[GGA-PBEsol] Y6Ru5Ag(001) surface (#71), 7.2 Å thick layer: surface energy = 1.79 J/m2